First-principles data

We ran DFT (r2SCAN) on In2Sn3S7 (indium tin sulfide) (P21/m, No. 11) and found that its bulk modulus is 39 GPa, its shear modulus is 24 GPa and its Young's modulus is 59 GPa.